DFT results

a free-standing (101) film of 2 cation layers cut from tetragonal (P42/nmc) Hf0.5Zr0.5O2, indexed on a 3.6 × 3.6 × 5.2 Å cell, Hf and Zr in alternate planes, with 4 H2O taken up on each face per 45 Å² cell by HSE06 on r2SCAN+rVV10 geometries (remark: not checked against measurements; sensitive to the arrangement of H; the k-mesh can miss a band edge) => E_vac − E_VBM averaged over both surfaces 6.72 eV, mean of the top- and bottom-surface EAs 1.02 eV, calculated energy gap (counting any surface states) 5.70 eV